Simulation summary

At the DFT-HSE06 level, a (100) film of FeRh2Ge (about 8 Å thick (on the ordered crystal's own axes), with Mn for the outermost Fe) shows a work function Φ of 4.4 eV.
At the DFT-r2SCAN level, a (110) slab of tetragonal RhCo2Ni (P4mm) (5.4 Å film) shows a work function Φ of 4.7 eV.
At the DFT-HSE06 level, a thin (101)-oriented layer of Ti4SiBi2 (about 9 Å thick (on the ordered crystal's own axes), with Zr for the outermost Ti) shows a work function Φ of 3.5 eV.
According to DFT-PBEsol, a (100) slab of tetragonal SrPdAgSi2 (I-4m2) (8.7 Å film) has a work function Φ of 3.9 eV.